DFT results

| Crystal | Space group | Method | Magnetic moment [μB per atom] |
|---|---|---|---|
| FeSiTc2 | Fm-3m, no. 225 | PBE | 0.00 |
| CdFO2Tl | R-3m, no. 166 | rev-vdW-DF2 | 0.00 |
| O13Pb3Tc2W2 | Fmm2, no. 42 | r2SCAN+U | 0.00 |
| GeReF8 | P4/mmm | r2SCAN | 0.00 |
| Fe2O6TcZn | R-3, no. 148 | r2SCAN | 0.00 |
| CaO2 | P2/c, no. 13 | r2SCAN | 0.00 |
| Li2Mg | P6/mmm, no. 191 | PBE | 0.00 |
| Fe2O5Sr2 | P4/mmm, no. 123 | r2SCAN+U | 0.00 |